Relaxed structures from a DFT study of a regular Si-Si bond near the interface of SiO2 on Si(001) (model 2)

They can include metastable forms and reference structures, such as a clean host or a free molecule. Learned potentials proposed many of the starting structures, and made any amorphous part.

A reaction's end (FH7O84Si167), relaxed in HSE06:
259
Lattice="12.1738 0 0 0 12.1738 0 0.0833 -0.0539 29.9199" pbc="T T T"
H 12.095 8.161 0.068
Si 9.049 6.941 0.227
Si 7.035 10.744 0.553
Si 4.112 5.251 0.682
O 7.835 7.92 0.69
Si 0.933 0.406 0.838
O 8.6 5.566 0.947
Si 10.056 3.008 1.112
O 3.891 6.798 1.086
Si 11.143 7.748 1.111
H 3.527 1.226 1.161
Si 4.914 1.753 1.242
Si 0.014 4.099 1.239
O 2.045 11.428 1.168
Si 10.914 11.639 1.285
O 2.985 9.099 1.902
Si 7.311 8.842 1.958
Si 6.153 0.047 2.226
Si 1.129 2.337 2.308
Si 8.734 4.589 2.253
Si 4.742 3.756 2.38
Si 3.543 7.653 2.431
Si 9.921 1.147 2.498
Si 12.044 6.068 2.482
Si 10.99 9.648 2.484
Si 2.514 10.561 2.47
Si 6.737 4.271 3.548
Si 5.585 8.008 3.524
Si 7.929 0.661 3.648
Si 9.027 9.189 3.633
Si 4.356 11.495 3.624
Si 2.956 3.005 3.683
Si 1.792 6.678 3.711
Si 10.268 5.459 3.837
Si 0.634 10.219 3.839
Si 11.646 1.814 3.885
Si 6.127 6.127 4.903
Si 3.676 1.164 4.977
Si 7.305 2.477 4.999
Si 4.936 9.718 5.029
Si 8.487 10.995 5.026
Si 2.388 4.838 5.052
Si 9.632 7.352 5.054
Si 0.044 12.105 5.133
Si 10.968 3.655 5.166
Si 1.218 8.428 5.177
Si 4.287 5.48 6.308
Si 1.891 0.564 6.416
Si 5.482 1.83 6.352
Si 9.107 3.034 6.43
Si 7.851 6.704 6.41
Si 11.495 7.887 6.437
Si 3.098 9.096 6.409
Si 6.701 10.362 6.412
Si 10.331 11.54 6.405
Si 0.615 4.272 6.486
Si 6.09 0.015 7.739
Si 4.877 3.66 7.714
Si 3.676 7.272 7.744
Si 9.734 1.193 7.761
Si 1.248 2.399 7.766
Si 8.495 4.873 7.766
Si 12.136 6.088 7.817
Si 7.273 8.531 7.769
Si 10.931 9.729 7.78
Si 2.476 10.923 7.774
Si 7.915 0.586 9.107
Si 11.581 1.782 9.109
Si 3.063 3.038 9.11
Si 6.681 4.249 9.122
Si 1.828 6.714 9.114
Si 5.458 7.92 9.129
Si 9.102 9.121 9.122
Si 0.611 10.336 9.109
Si 4.285 11.575 9.116
Si 10.312 5.461 9.152
Si 2.437 4.874 10.447
Si 3.664 1.206 10.486
Si 7.281 2.389 10.46
Si 10.937 3.598 10.455
Si 6.09 6.1 10.467
Si 9.719 7.318 10.483
Si 1.214 8.534 10.49
Si 4.863 9.761 10.482
Si 8.52 10.948 10.482
Si 12.186 12.14 10.5
Si 9.11 2.958 11.804
Si 0.595 4.252 11.772
Si 4.267 5.481 11.807
Si 7.899 6.733 11.838
Si 11.538 7.942 11.841
Si 3.031 9.184 11.843
Si 6.688 10.378 11.831
Si 1.853 0.566 11.86
Si 5.479 1.793 11.862
Si 10.353 11.516 11.857
Si 1.241 2.442 13.117
Si 8.487 4.823 13.07
Si 12.111 6.069 13.113
Si 3.668 7.336 13.118
Si 9.692 1.137 13.209
Si 4.903 3.66 13.167
Si 7.338 8.606 13.196
Si 10.983 9.738 13.296
Si 2.423 10.937 13.322
Si 6.03 12.132 13.262
Si 11.592 1.794 14.424
Si 10.256 5.422 14.437
Si 1.787 6.736 14.361
Si 3.075 3.032 14.473
Si 6.744 4.265 14.521
Si 5.498 7.959 14.475
Si 7.85 0.541 14.616
Si 9.132 9.19 14.654
Si 0.601 10.351 14.745
Si 4.254 11.483 14.724
Si 10.944 3.59 15.746
Si 2.524 4.971 15.664
Si 6.344 6.214 15.772
Si 9.395 7.144 15.8
Si 3.648 1.262 15.919
Si 7.383 2.469 15.892
Si 12.16 0.152 15.99
Si 1.145 8.348 15.952
Si 4.845 9.552 16.091
Si 8.484 10.977 16.136
O 7.844 6.76 16.336
Si 0.576 4.485 16.905
Si 4.211 6.013 16.992
Si 11.456 7.295 17.086
Si 10.114 0.255 17.208
Si 5.514 1.964 17.181
Si 9.37 2.572 17.192
Si 1.788 0.949 17.328
Si 3.198 8.201 17.259
O 12.086 5.857 17.532
Si 6.735 9.945 17.52
O 5.085 3.21 18.115
O 6.044 0.816 18.193
F 7.256 4.951 18.229
H 2.149 12.003 18.232
Si 1.389 3.038 18.503
O 11.285 8.045 18.507
O 9.291 3.243 18.702
Si 4.18 4.403 18.698
H 7.055 5.748 18.685
O 3 8.498 18.87
Si 6.03 11.601 18.995
O 2.748 3.739 19.089
O 9.953 10.177 19.159
Si 7.259 8.416 19.356
Si 10.52 11.674 19.376
O 6.33 7.042 19.486
O 8.814 7.912 19.495
Si 10.253 8.658 19.556
O 4.547 11.397 19.623
O 0.365 2.897 19.752
O 12.081 11.722 19.853
O 4.836 4.944 20.078
O 7.093 11.681 20.219
Si 8.933 3.175 20.279
O 7.887 1.974 20.532
Si 2.955 8.332 20.478
O 9.662 0.089 20.618
H 6.911 9.188 20.569
Si 5.382 6.34 20.655
O 2.345 0.04 20.806
Si 8.131 0.452 21.009
O 8.261 4.485 20.973
O 4.127 7.309 20.971
O 1.476 7.889 20.95
O 11.018 8.667 20.966
Si 3.667 11.282 20.966
O 10.296 2.876 21.092
Si 11.893 2.754 21.217
O 3.244 9.747 21.174
Si 0.769 12.122 21.177
Si 12.227 7.91 21.725
O 0.209 1.328 21.79
O 11.727 6.383 21.822
O 6.316 5.965 21.926
O 4.559 11.702 22.235
O 0.186 3.875 22.264
Si 7.361 4.768 22.302
O 0.65 10.988 22.292
H 7.951 0.283 22.452
O 6.603 3.404 22.752
Si 12.028 5.285 22.952
O 0.144 8.64 23.176
O 8.261 5.213 23.578
Si 12.237 10.213 23.562
O 4.986 1.562 23.744
O 1.151 5.793 23.744
Si 4.616 -0.001 23.772
O 10.724 10.739 23.805
O 10.823 5.267 24.008
Si 6.12 2.638 24.094
O 3.169 11.915 24.442
Si 9.431 4.783 24.619
O 5.734 11.388 24.616
O 7.334 1.859 24.844
O 9.549 3.173 24.758
O 8.22 10.62 24.788
O 0.984 10.503 24.865
O 3.232 5.222 25.037
O 5.603 6.352 24.961
O 6.329 8.873 24.967
Si 9.736 11.09 25.036
O 5.476 3.741 25.067
O 9.659 0.531 25.231
Si 1.65 5.408 25.214
Si 6.737 10.383 25.358
Si 8.835 1.909 25.457
Si 4.743 5.094 25.502
Si 2.395 10.986 25.503
O 0.974 3.986 25.638
Si 6.043 7.595 25.892
O 3.309 9.716 25.906
O 9.2 5.468 26.073
O 1.278 6.624 26.218
O 10.32 10.186 26.239
O 2.906 2.454 26.573
O 7.37 7.234 26.737
Si 1.377 2.917 26.793
O 0.448 1.567 26.852
O 4.848 7.903 26.932
O 2.141 11.768 26.889
O 8.773 2.208 27.04
O 6.668 10.543 26.985
O 4.745 5.146 27.116
H 3.618 2.642 27.189
Si 8.276 6.018 27.284
Si 3.732 8.995 27.3
O 12.026 8.511 27.516
Si 1.093 7.435 27.607
Si 11.134 9.88 27.588
Si 0.902 0.236 27.691
O 7.308 4.803 27.768
O 2.43 8.295 27.945
O 12.009 11.214 27.869
O 5.431 2.908 28.099
O 1.159 3.7 28.171
Si 5.775 4.498 28.16
O 5.497 0.283 28.289
O 4.431 10.039 28.334
Si 5.838 10.861 28.369
O 9.292 0.154 28.532
O 9.136 6.584 28.538
Si 8.873 1.715 28.558
O 0.917 6.285 28.75
O 10.011 9.792 28.776
Si 5.858 1.664 29.059
O 1.272 0.734 29.188
O 7.45 1.804 29.309
Si 1.306 4.798 29.323
O 9.86 2.653 29.425
O 5.482 5.119 29.612
Si 9.401 11.091 29.608
O 2.868 4.74 29.795

A reaction's end (FH7O84Si167), relaxed in HSE06:
259
Lattice="12.1738 0 0 0 12.1738 0 0.0833 -0.0539 29.9199" pbc="T T T"
H 12.085 8.149 0.073
Si 9.037 6.937 0.237
Si 7.025 10.74 0.552
Si 4.098 5.242 0.686
O 7.823 7.918 0.693
Si 0.927 0.399 0.835
O 8.583 5.564 0.958
Si 10.046 3.002 1.112
O 3.869 6.789 1.09
Si 11.133 7.741 1.117
H 3.521 1.222 1.154
Si 4.908 1.749 1.24
Si 0.004 4.093 1.24
O 2.035 11.42 1.171
Si 10.904 11.633 1.282
O 2.971 9.089 1.909
Si 7.298 8.839 1.96
Si 6.142 0.042 2.227
Si 1.119 2.329 2.307
Si 8.722 4.58 2.257
Si 4.731 3.749 2.384
Si 3.528 7.643 2.436
Si 9.912 1.14 2.498
Si 12.031 6.059 2.487
Si 10.979 9.644 2.484
Si 2.502 10.554 2.474
Si 5.574 7.999 3.525
Si 7.918 0.656 3.648
Si 6.726 4.264 3.555
Si 9.015 9.185 3.634
Si 4.345 11.487 3.626
Si 2.946 2.995 3.686
Si 1.777 6.665 3.717
Si 10.256 5.449 3.842
Si 0.622 10.211 3.841
Si 11.637 1.805 3.885
Si 6.115 6.122 4.908
Si 3.665 1.154 4.982
Si 7.294 2.469 5.005
Si 4.922 9.708 5.03
Si 8.475 10.99 5.026
Si 2.374 4.825 5.059
Si 9.618 7.345 5.053
Si 0.033 12.096 5.136
Si 10.957 3.643 5.169
Si 1.202 8.417 5.178
Si 4.273 5.473 6.311
Si 1.88 0.552 6.42
Si 5.471 1.821 6.359
Si 9.098 3.022 6.437
Si 7.84 6.699 6.415
Si 11.478 7.88 6.437
Si 3.082 9.082 6.406
Si 6.69 10.352 6.41
Si 10.317 11.536 6.406
Si 0.599 4.258 6.495
Si 6.081 0 7.741
Si 4.862 3.654 7.717
Si 3.658 7.263 7.747
Si 9.726 1.183 7.772
Si 1.229 2.381 7.776
Si 8.486 4.866 7.767
Si 12.119 6.081 7.816
Si 7.263 8.528 7.775
Si 10.909 9.723 7.778
Si 2.461 10.905 7.772
Si 7.91 0.559 9.113
Si 11.568 1.766 9.136
Si 3.043 3.035 9.11
Si 6.673 4.237 9.119
Si 1.804 6.715 9.115
Si 5.445 7.91 9.127
Si 9.091 9.116 9.135
Si 0.586 10.334 9.102
Si 4.274 11.553 9.108
Si 10.301 5.455 9.158
Si 7.273 2.368 10.445
Si 2.404 4.873 10.447
Si 3.643 1.187 10.462
Si 10.93 3.599 10.47
Si 6.084 6.091 10.459
Si 9.706 7.31 10.494
Si 1.179 8.542 10.486
Si 4.861 9.749 10.487
Si 8.522 10.936 10.515
Si 12.169 12.113 10.528
Si 5.464 1.747 11.821
Si 9.099 2.931 11.792
Si 0.571 4.276 11.81
Si 4.249 5.473 11.776
Si 7.89 6.712 11.845
Si 2.995 9.211 11.814
Si 1.844 0.576 11.859
Si 11.516 7.944 11.86
Si 6.691 10.34 11.855
Si 10.354 11.477 11.923
Si 3.612 7.346 13.044
Si 1.222 2.449 13.125
Si 4.855 3.608 13.091
Si 8.449 4.78 13.053
Si 9.712 1.143 13.225
Si 12.059 6.093 13.164
Si 7.339 8.565 13.238
Si 2.434 10.966 13.322
Si 6.033 12.114 13.255
Si 10.953 9.675 13.39
Si 6.664 4.19 14.439
Si 1.788 6.766 14.361
Si 5.41 7.966 14.407
Si 11.591 1.843 14.472
Si 3.069 3.024 14.457
Si 10.181 5.396 14.454
Si 7.871 0.51 14.592
Si 4.275 11.496 14.746
Si 9.102 9.102 14.803
Si 0.626 10.387 14.755
Si 2.512 4.971 15.626
Si 6.072 6.115 15.624
Si 7.388 2.437 15.829
Si 10.961 3.655 15.818
Si 3.668 1.291 15.937
Si 9.086 6.927 15.879
H 11.1 7.36 15.873
Si 1.51 8.503 15.939
Si 12.167 0.181 16.011
Si 4.987 9.582 16.095
O 7.509 6.643 16.236
Si 8.52 11.005 16.164
Si 0.643 4.537 16.954
Si 4.146 6.003 16.985
Si 12 7.453 17.069
Si 10.122 0.306 17.232
Si 5.562 1.989 17.178
Si 9.335 2.617 17.174
Si 1.806 0.949 17.334
F 9.617 6.51 17.347
Si 3.419 8.268 17.287
Si 6.827 9.982 17.546
O 0.224 5.987 17.639
O 5.323 3.341 18.046
O 6 0.851 18.24
O 11.319 8.293 18.25
H 2.175 12.001 18.231
Si 1.484 3.037 18.501
O 9.098 3.347 18.643
Si 4.29 4.412 18.675
O 3.098 8.529 18.883
O 2.918 3.622 19.032
Si 6.04 11.616 19.012
O 9.927 10.225 19.188
Si 7.354 8.423 19.365
Si 10.321 8.694 19.437
Si 10.513 11.711 19.398
O 6.347 7.138 19.491
O 8.908 7.912 19.467
O 4.561 11.36 19.631
O 0.504 2.982 19.787
O 12.084 11.746 19.842
O 4.921 4.975 20.05
Si 8.915 3.212 20.247
O 7.092 11.72 20.242
Si 3.02 8.326 20.489
O 7.9 1.999 20.553
Si 5.457 6.381 20.63
H 7.084 9.242 20.567
O 9.67 0.119 20.653
O 2.356 0.037 20.794
O 11.153 8.636 20.802
O 10.343 2.898 20.924
O 1.546 7.832 20.924
Si 8.137 0.479 21.034
O 8.281 4.505 20.992
O 4.174 7.303 20.992
Si 3.675 11.275 20.973
Si 0.779 -0.033 21.163
Si 11.921 2.786 21.189
O 3.245 9.744 21.208
Si 0.11 7.89 21.666
O 0.216 1.353 21.759
O 11.746 6.38 21.809
O 6.356 5.998 21.926
O 4.564 11.719 22.235
O 0.124 3.87 22.305
Si 7.37 4.787 22.312
O 0.647 11.021 22.287
H 7.952 0.313 22.477
O 6.595 3.427 22.751
Si 12.017 5.302 22.964
O 0.154 8.649 23.105
Si 0.067 10.209 23.534
O 8.261 5.21 23.601
O 1.154 5.789 23.745
Si 4.62 0.006 23.776
O 4.996 1.568 23.754
O 10.724 10.718 23.795
O 10.817 5.319 24.027
Si 6.129 2.649 24.093
O 3.171 11.916 24.441
Si 9.439 4.791 24.635
O 5.735 11.388 24.617
O 7.357 1.876 24.828
O 9.582 3.181 24.758
O 0.99 10.48 24.84
O 8.222 10.625 24.791
O 3.233 5.212 25.037
O 5.601 6.353 24.963
O 6.336 8.872 24.971
Si 9.742 11.087 25.027
O 5.485 3.742 25.08
O 9.675 0.531 25.212
Si 1.652 5.4 25.214
Si 8.857 1.913 25.446
Si 6.739 10.384 25.36
Si 4.744 5.093 25.505
Si 2.392 10.977 25.49
O 0.974 3.978 25.637
Si 6.044 7.594 25.894
O 3.309 9.711 25.899
O 9.2 5.457 26.095
O 1.278 6.615 26.221
O 10.326 10.188 26.234
O 2.898 2.442 26.591
O 7.367 7.228 26.743
Si 1.369 2.911 26.797
O 0.44 1.561 26.853
O 4.849 7.905 26.933
O 2.126 11.755 26.876
O 8.787 2.203 27.03
O 6.666 10.544 26.987
O 4.74 5.151 27.119
H 3.614 2.648 27.198
Si 8.269 6.012 27.296
Si 3.729 8.995 27.295
O 12.022 8.505 27.516
Si 1.091 7.431 27.606
Si 11.129 9.875 27.587
Si 0.897 0.228 27.688
O 7.3 4.799 27.78
O 2.426 8.294 27.94
O 12.004 11.207 27.877
O 5.414 2.91 28.102
O 1.138 3.699 28.171
Si 5.764 4.499 28.165
O 5.488 0.284 28.287
O 4.423 10.041 28.33
Si 5.831 10.862 28.367
O 9.282 0.148 28.529
Si 8.87 1.712 28.55
O 9.129 6.579 28.55
O 0.916 6.284 28.754
O 10.001 9.786 28.77
Si 5.85 1.664 29.055
O 1.273 0.725 29.186
O 7.443 1.808 29.293
Si 1.297 4.793 29.323
O 9.854 2.645 29.425
O 5.471 5.117 29.618
Si 9.392 11.084 29.604
O 2.859 4.726 29.794
